r²SCAN+rVV10 gives the reaction O-La(iPrCp)2* + H2O + H2O → O-La(iPrCp)(OH)* + iPrCpH + H2O (co-reactant's ligand exchange; following O-H* + La(iPrCp)3 → O-La(iPrCp)2* + iPrCpH; the grafted La is bonded to two O and two OH of the surface) on SiO2(101) (α-cristobalite, 4.9 single silanols/nm²) (1.63 nm² supercell) an E_HOMO (slab, vs. vacuum, before reaction) of -5.41 eV, a pre-reaction slab LUMO (vs. vacuum) of -1.54 eV and an outward dipole change Δμ per cell (TS − initial surface) of 0.14 e Å.